Simulation summary

Within r2SCAN+rVV10, the reaction Cl* + Hf(OtBu)4 → OtBu* + HfCl(OtBu)3 (Hf(OtBu)4 = tetrakis(tert-butoxo)hafnium) on chlorinated monoclinic HfO2(-111) slab with a terminal Cl density of 2.3 nm⁻² and a bridging Cl density of 6.9 nm⁻² (lateral cell area: 1.31 nm²) (remark: not checked against measurements; includes the strain of a crowded layer) is found to have a reaction energy (from the separated reactants to the adsorbed products) of -1.04 eV, a reaction energy (from the separated reactants to the separated products) of -0.36 eV and a desorption energy of the gaseous product of 0.68 eV.
The reaction Mo(CO)6 → Mo(CO)5* + CO* at a full inhibitor layer of 1-octanethiol (bound by OctSH → C8H17S* + ½ H2; 5.6 per nm²) on bare TiN(100) (1.78 nm² cell, gas at 10 Pa) was studied in transition-state theory on optB88-vdW//r2SCAN+rVV10 (remark: not checked against measurements; from a constrained structure, not a true saddle; other bonds change too; the final products' energy is unknown; with estimated vibrations), where its log10 of the net rate per site in s⁻¹, ignoring competing reactions (150 °C) equals -102.3, its log10 of the net rate per site in s⁻¹, ignoring competing reactions (250 °C) equals -83.1 and its log10 of the net rate per site in s⁻¹, ignoring competing reactions (350 °C) equals -70.1.